Computed values

Task: estimate the r²SCAN and r²SCAN+rVV10 result for monoclinic magnesium hexafluoroantimonate (space group C2) (remark: signs depend on the cell's orientation).
Answer: linear electrooptic coefficient r12 (ionic term) 0.12 pm/V, linear electrooptic coefficient r22 (ionic term) -0.10 pm/V, linear electrooptic coefficient r41 (ionic term) 0.07 pm/V, linear electrooptic coefficient r61 (ionic term) 0.05 pm/V, linear electrooptic coefficient r52 (ionic term) -0.05 pm/V and linear electrooptic coefficient r43 (ionic term) -0.03 pm/V

Q: What does DFT-r2SCAN give for monoclinic KHTeOF4 (space group P2_1) (remark: signs depend on the cell's orientation)?
A: The linear electrooptic coefficient r32 (ionic term) is 1.51 pm/V, the linear electrooptic coefficient r12 (ionic term) is 1.04 pm/V, the linear electrooptic coefficient r43 (ionic term) is 0.38 pm/V, the linear electrooptic coefficient r61 (ionic term) is -0.46 pm/V, the linear electrooptic coefficient r22 (ionic term) is 0.51 pm/V and the linear electrooptic coefficient r41 (ionic term) is 0.30 pm/V.